Mo2MnNi2Al10 (space group Cm) by DFT (PBE) => enthalpy of formation -0.2 eV atom⁻¹
VNbK$_{2}$S$_{4}$ (space group P-6m2, no. 187) by r2SCAN meta-GGA => enthalpy of formation -1.3 eV atom⁻¹
MoV$_{4}$ (space group R-3m, no. 166) by RPA@r2SCAN => enthalpy of formation -0.1 eV atom⁻¹
MgSbAlTe$_{4}$ (space group I-4, no. 82) by HSE06 hybrid DFT => enthalpy of formation -0.4 eV atom⁻¹